Computed values

We ran PBE0 on rutile NiF2 (P42/mnm) and found that its site-resolved spin magnetic moment of Ni is 1.76 Bohr magnetons. In experiments on it, the ordered moment is 2 μB (rutile, for Ni).